Computed values

formula & space group & system & method & remark & Fermi-surface average of v$_{F}$ [10⁵ m/s] \\
\hline
AuCu3-type Pd$_{3}$Mg & - & - & GGA-PBEsol & doubtful & 3.560 \\
Ta$_{2}$AgAl & Pmmm & - & GGA-PBEsol & doubtful & 3.727 \\
Cu$_{3}$Ni & I4/mmm & under uniaxial strain of +2% in the [100] direction, other dimensions fixed & WC & - & 5.408 \\
B2 IrAl & Pm-3m & at 2 GPa & optB88-vdW & - & 3.781 \\